Computed values

WC gives HfO2 [P4_2/nmc] (-2% biaxial strain in the (001) plane) a calculated max. energy gap near E_F of 4.714 eV and a calculated HOMO-LUMO energy gap ΔE_HL of 4.714 eV. In experiments on unstrained HfO2 (monoclinic, P21/c), the band gap is 5.7 eV.
HSE06@PBE gives the point defect Ge_i[0] in Ge3Si3N8 [P-6] (supercell of 28 atoms) a calculated max. energy gap near E_F of 3.247 eV and a calculated HOMO-LUMO energy gap ΔE_HL of 0.701 eV.
PBEsol predicts that ScZnInO4 [R3m] has a calculated max. energy gap near E_F of 1.663 eV and a calculated HOMO-LUMO energy gap ΔE_HL of 1.663 eV.
HSE06@PBE gives the point defect V_N[0] (next to 1 Ge and 2 Si) in GeSi5N8 [I-4] (supercell of 28 atoms) a calculated max. energy gap near E_F of 1.709 eV, a calculated HOMO-LUMO energy gap ΔE_HL of 1.021 eV, a net spin magnetization integrated over the cell of 1 Bohr magnetons and a largest local magnetic moment (spin contribution) of 0.168 Bohr magnetons.